DFT results

* Ti3Mn in Immm: r2SCAN+DMFT at 600 K with a fixed double counting, paramagnetic paramagnet's gap by DMFT 0.0 eV, mass enhancement by DMFT 1.10, electronic heat capacity coefficient γ by DMFT, per formula unit 6.5 mJ/(mol K²), largest instantaneous local moment along one axis by DMFT 1.73 μB, paramagnet's largest lasting local moment along one axis by DMFT 0.10 μB